Computed values

Ca2FeO3Br [P4/nmm] / r2SCAN+rVV10 / density 4.09 g/cc / energy above the convex hull of competing phases -9 meV atom⁻¹ / cohesive energy (E$_{coh}$) 5.33 eV atom⁻¹
zinc indium gallium telluride (ZnInGaTe$_{4}$) [I-4, no. 82] / HSE06 / computed energy gap 1.80 eV
thallium barium vanadium oxide (Tl$_{4}$Ba$_{3}$V$_{4}$O$_{15}$) [R-3m, no. 166] / r2SCAN+U / computed energy gap 2.68 eV
Cs10Cu9Br6Cl14 [P-1] / r2SCAN / computed direct gap E$_{g}$^dir 0.51 eV